When SnGe<sub>5</sub>S<sub>6</sub> [P2/m] is calculated with r2SCAN meta-GGA, the crystallographic density D<sub>x</sub> is 4.571 g/cc, the mean distance to the closest neighbouring atom is 2.671 Å, the cell length a is 6.710 Å, the cell parameter along the b axis is 3.860 Å, the cell parameter along the c axis is 9.457 Å and the angle β between the conventional lattice vectors a and c is 90.15 °.

We ran HSE06 hybrid DFT on Y<sub>2</sub>Pd<sub>3</sub>ZnSi<sub>4</sub> [P-4m2] (remark: without LO-TO splitting) and found that its highest Γ-point phonon frequency is 372 cm⁻¹.